With r²SCAN, we obtain for the (11-20) surface of CrIr in P-6m2 (12.0 Å film) (remark: doubtful: the cells may be in different spin or electronic states, so their differences needn't come from the stated change) a specific surface energy of 3.17 J/m2.

With r²SCAN, we obtain for a (001)-oriented monoclinic PbSeO4 surface (slab thickness = 3.5 Å) a specific surface energy of 0.30 J/m2.

With r²SCAN, we obtain for a (110)-oriented Y2PtAl surface in P4/mmm, no. 123 (slab thickness = 12.5 Å) a specific surface energy of 1.21 J/m2.

Calculations on a (100)-oriented GeSc2Te4 surface in I-4m2, no. 119 (slab thickness = 5.9 Å) with PET-MAD-S 1.6 (machine-learned potential) yield a specific surface energy of 0.19 J/m2.

Calculations on the (101) surface of NbCrN in P4/nmm (11.1 Å film) with MS1 (remark: doubtful: it includes the strain energy of another functional's geometry) yield a specific surface energy of 3.55 J/m2.

Calculations on the (110) surface of MgNiSi in Pnma (10.1 Å film) with HSE (remark: doubtful: it includes the strain energy of another functional's geometry) yield a specific surface energy of 1.71 J/m2.

With LDA, we obtain for a (0001)-oriented CaHfO3 surface in R-3, no. 148 (slab thickness = 10.1 Å) (remark: doubtful: it includes the strain energy of another functional's geometry) a specific surface energy of 1.01 J/m2.

Calculations on the (001) surface of YMoN3 in C2/c (11.5 Å film) with r²SCAN+rVV10+SOC (remark: doubtful: it includes the strain energy of another functional's geometry) yield a specific surface energy of 1.77 J/m2.

With r²SCAN+rVV10, we obtain for a (001)-oriented NiGe surface in P4/nmm, no. 129 (slab thickness = 19.2 Å) a specific surface energy of 1.64 J/m2.

With AM05, we obtain for the (010) surface of HfNb11 in Cmmm (7.0 Å film) (remark: doubtful: it includes the strain energy of another functional's geometry) a specific surface energy of 2.46 J/m2.

Calculations on a (110)-oriented TaAu2Cu surface in P4mm, no. 99 (slab thickness = 6.1 Å) with GGA-PBEsol yield a specific surface energy of 1.78 J/m2.

With HSE12s, we obtain for a (100)-oriented InPO4 surface in I-4, no. 82 (slab thickness = 7.8 Å) (remark: doubtful: it includes the strain energy of another functional's geometry) a specific surface energy of 0.44 J/m2.

With HSE, we obtain for a (010)-oriented InAl3As3Sb surface in Cm, no. 8 (slab thickness = 10.4 Å) a specific surface energy of 0.66 J/m2.

With LDA, we obtain for a (001)-oriented TaRh2 surface in Cmcm, no. 63 (slab thickness = 5.8 Å) (remark: doubtful: it includes the strain energy of another functional's geometry) a specific surface energy of 3.15 J/m2.

With GGA-PBEsol, we obtain for a (11-20)-oriented YMn2Si surface in R3m, no. 160 (slab thickness = 11.5 Å) a specific surface energy of 2.14 J/m2.

Calculations on the (110) surface of Ba2Sn3O8 in C2/m (11.4 Å film) with MACE-MPA-0 (machine-learned potential) yield a specific surface energy of 0.77 J/m2.

Calculations on a (0001)-oriented AuAg surface in P-3m1, no. 164 (slab thickness = 9.5 Å) with EAM (force field) yield a specific surface energy of 1.12 J/m2.

With r²SCAN, we obtain for a (110)-oriented Fe4NiAl5 surface in P4/mmm, no. 123 (slab thickness = 4.0 Å) a specific surface energy of 1.42 J/m2.

With SG4, we obtain for a (100)-oriented Ta5Pt surface in C2/m, no. 12 (slab thickness = 19.3 Å) (remark: doubtful: it includes the strain energy of another functional's geometry) a specific surface energy of 3.70 J/m2.

With GGA-PBEsol, we obtain for a (110)-oriented RbAlS2 surface in Ama2, no. 40 (slab thickness = 10.5 Å) a specific surface energy of 0.57 J/m2.

Calculations on a (101)-oriented Ir8Pt surface in I4/mmm, no. 139 (slab thickness = 13.9 Å) with WC (remark: doubtful: it includes the strain energy of another functional's geometry) yield a specific surface energy of 3.17 J/m2.

Calculations on the (001) surface of WMo2O6 in P42/mnm (16.2 Å film) with r²SCAN yield a specific surface energy of 1.19 J/m2.

With LDA, we obtain for the (001) surface of Rb2HgGeSe4 in I-42m (17.3 Å film) (remark: doubtful: it includes the strain energy of another functional's geometry) a specific surface energy of 0.70 J/m2.

Calculations on the (001) surface of Ag8Al in I4/mmm (4.1 Å film) with SG4 (remark: doubtful: it includes the strain energy of another functional's geometry) yield a specific surface energy of 1.17 J/m2.

With r²SCAN, we obtain for a (100)-oriented TaW5 surface in C2/m, no. 12 (slab thickness = 9.5 Å) a specific surface energy of 4.33 J/m2.

Calculations on a (100)-oriented SrCuCrAs2 surface in I-4m2, no. 119 (slab thickness = 8.0 Å) with MACE-MPA-0 (machine-learned potential) yield a specific surface energy of 0.73 J/m2.

Calculations on a (10-11)-oriented AuAg4 surface in R-3m, no. 166 (slab thickness = 4.9 Å) with GGA-PBEsol yield a specific surface energy of 1.13 J/m2.

Calculations on a (100)-oriented Nb6VPd surface in I4/mmm, no. 139 (slab thickness = 11.4 Å) with r²SCAN yield a specific surface energy of 2.25 J/m2.

Calculations on the (010) surface of Zr2CoSi2 in C2/m (5.8 Å film) with HSE (remark: doubtful: it includes the strain energy of another functional's geometry) yield a specific surface energy of 2.61 J/m2.

With rev-vdW-DF2, we obtain for a (010)-oriented Sr2PdAuIn4 surface in Amm2, no. 38 (slab thickness = 9.1 Å) (remark: doubtful: it includes the strain energy of another functional's geometry) a specific surface energy of 0.91 J/m2.

With BLYP, we obtain for a (110)-oriented MgNi2Al surface in Fm-3m, no. 225 (slab thickness = 6.2 Å) (remark: doubtful: it includes the strain energy of another functional's geometry) a specific surface energy of 0.85 J/m2.

Calculations on a (100)-oriented Zr2TiGa2 surface in P4/mbm, no. 127 (slab thickness = 10.5 Å) with SevenNet-0 (machine-learned potential) yield a specific surface energy of 1.93 J/m2.